Simulation summary

When Ti3CoSi4 [Pmmm] (at 16 GPa) is calculated with PBE, the mass density is 5.247 g cm⁻³, the mean nearest-neighbor separation is 2.559 Å and the average distance from the Co site to its 12 nearest neighbors is 2.566 Å.
When ordered Hg0.125Zn0.875Te [Pm, monoclinic] ((010) in-plane biaxial strain of +1.5%) is calculated with r2SCAN, the atomic volume is 29.9 Å³ per atom.
We ran r2SCAN on Cu2PdSn [P21/m] (+1% biaxial strain in the (001) plane) and found that its longest Pd bond length in the first coordination shell is 2.901 Å and its perpendicular strain ε⊥ along the (001) normal is -1.134 %.
When the tantalum niobium tungsten silicide TaNb2WSi4 [R3m, rhombohedral] is calculated with PET-OMAD-S (machine-learned potential) (remark: doubtful: it relaxed to a cell whose proportions differ from the given one's by over 8%), the E_f is -0.05 eV per atom.
When Ge2 Nb1 Sb1 [R3m, rhombohedral] (in the unit cell of VGe2Sb) is calculated with RPBE, the computed E_gap is 0.00 eV.
When the scandium gallium aluminum nitride ScGa2Al3N6 [Cm, monoclinic] is calculated with PBE, the me* is 0.26 m0.
When HfZrSiGeO8 [I-4m2] (+3% uniaxial strain along [110]) is calculated with PBE, the atomic volume is 11.6 Å³ per atom.
We ran PBE+D3(BJ) on Mo1 Nb3 S5 Se3 [Pm, monoclinic] (remark: doubtful) and found that its DOS near EF (about ±0.4 eV) is 0.615 states/eV per atom.
We ran PBE on a sheet of ordered InCl0.5Br0.5 (in-plane εxx = εyy = +1%) (remark: doubtful) and found that its ionization potential is 4.98 eV.
We ran LDA on the potassium tin telluride K4SnTe4 [P-43m, cubic] and found that its computed E_gap is 0.69 eV.
When the calcium manganese nickel oxide Ca2MnNiO5 [Ima2, orthorhombic] is calculated with PBE+U, the atomic volume is 12.2 Å³ per atom.
When the yttrium bismuth tantalum oxide Y2BiTaO7 [Imma, orthorhombic] is calculated with PBE, the computed E_gap is 2.19 eV.
We ran PBE+D3(BJ) on AuScBr4 [C2/m] and found that its mass density is 5.305 g cm⁻³, its mean nearest-neighbor separation is 2.682 Å, its lattice parameter a is 12.54 Å, its cell length b is 3.889 Å, its unit-cell edge length c is 7.249 Å and its conventional unit cell angle β is 96.17 degrees.
When Pd1 S2 Se2 W1 [P2/m, monoclinic] is calculated with rev-vdW-DF2, the atomic volume is 20.2 Å³ per atom.
We ran SevenNet-l3i5 (machine-learned potential) on ordered GeS0.75Se1.25 [C2, monoclinic] ((001) in-plane biaxial strain of +2%) and found that its E(ε) − E(0) is 2.727 meV atom⁻¹ and its average in-plane normal stress (+ tensile, − compressive) is 0.756 GPa.
We ran PBEsol on intermetallic Fe2In [Cmmm, orthorhombic] (remark: not the ground state) and found that its DOS near EF (about ±0.4 eV) is 0.886 states/eV per atom and its highest spin moment of any atom is 2.226 μB.